When cubic Nb3CrC4 (Pm-3m, No. 221) is calculated with DFT (r2SCAN), the mean atomic volume is 10.9 Å³ per atom. We ran mBEEF on monoclinic Ni2AuCu (C2/m, No. 12) and found that its calculated bandgap energy is 0.00 eV. We ran RPA@r2SCAN on Nb4AgPd (Cmmm) and found that its mixing energy relative to Nb2Pd and Nb2Ag in the Fmmm structure is -12.90 meV/atom. When cubic CrMn2Ru (Fm-3m, No. 225) (on the lattice of CrMn2Ni) is calculated with DFT (r2SCAN) (remark: doubtful: a control may not isolate what it is meant to, or may not be quite as described), the N(E) within ~0.2 eV of EF is 1.241 states/eV per atom, the Fermi-surface average of vF is 2.474 10⁵ m/s, the spin polarisation near the Fermi level is 2.35 % and the largest on-site spin moment is 3.484 Bohr magnetons. When hexagonal LuNbN2 (P6_3/mmc, No. 194) is calculated with hybrid DFT (HSE06) (remark: without LO-TO splitting), the highest-frequency Γ mode without LO–TO splitting is 694 1/cm. We ran PET-OMAD-S (machine-learned potential) on rhombohedral Cd2Zn3S4Te (R3m, No. 160) (remark: without LO-TO splitting) and found that its highest-frequency Γ mode without LO–TO splitting is 331 1/cm. When GeCl4 (I-42m) is calculated with rVV10, the calculated direct band gap is 3.576 eV. When Na2CuAg3Cl6 (C2) is calculated with ωB97X, the calculated bandgap energy is 7.42 eV. When tetragonal YAu2Si2 (I4/mmm, No. 139) is calculated with PET-OMAD-S (machine-learned potential), the mean atomic volume is 18.0 Å³ per atom. When KAlGeO4 (I-4) is calculated with DFT-PBEsol (remark: without LO-TO splitting), the highest-frequency Γ mode without LO–TO splitting is 899 1/cm. We ran hybrid DFT (HSE06) on orthorhombic LaYRu2Co2B4 (C222, No. 21) and found that its N(E) within ~0.2 eV of EF is 0.104 states/eV per atom. We ran DFT (r2SCAN) on Ti4RuPd (P4/mmm) (-1% biaxial strain in the (001) plane) and found that its lowest Γ-point phonon frequency excluding acoustic modes (imaginary reported as negative) is 105.4 1/cm.